Simulation summary

## LaPt2ZnSi (P4/nmm), Al substituting for Zn, 12.5% Al
r²SCAN+SOC results
average DOS within approximately ±0.4 eV of the Fermi level: 0.638 states/eV per atom

## orthorhombic Al5Ag2Sr (Immm, No. 71), Li replacing Ag, 1 in 8
HSE06 results
average DOS within approximately ±0.4 eV of the Fermi level: 0.254 states/eV per atom

## rhombohedral GaFe (R-3m, No. 166), Pb replacing Ga (site 1 of 3), 1 in 13
r2SCAN results
average DOS within approximately ±0.4 eV of the Fermi level: 0.480 states/eV per atom
electron spin polarization in an energy window around EF: -61.35 %
total magnetic moment per cell: 29.84 Bohr magnetons
maximum site-projected spin moment: 2.643 Bohr magnetons

## trigonal Mg2B (P-3m1, No. 164), C replacing B, 1 in 18
HSE06 results
average DOS within approximately ±0.4 eV of the Fermi level: 0.254 states/eV per atom

## hexagonal CuAuZr (P-6m2, No. 187)
HSE06 results
average DOS within approximately ±0.4 eV of the Fermi level: 0.514 states/eV per atom

## Ru3CoNi2Al6 (Amm2), Ag substituting for Ru (next to 8 Al, 2 Co, 1 Ni and 3 Ru), 1 in 6
PBEsol results
average DOS within approximately ±0.4 eV of the Fermi level: 0.393 states/eV per atom

## FeCo2SiGe (Pmma)
PBEsol results
average DOS within approximately ±0.4 eV of the Fermi level: 0.833 states/eV per atom
electron spin polarization in an energy window around EF: -29.98 %
maximum site-projected spin moment: 2.103 Bohr magnetons
alloy formation enthalpy from the Pmma parent compounds FeCo2Ge2 and FeCo2Si2: 12.86 meV per atom

## monoclinic Al6NiCo5 (P2/m, No. 10), In replacing Al (site 3 of 3), 1 in 18
MS1 results
average DOS within approximately ±0.4 eV of the Fermi level: 0.507 states/eV per atom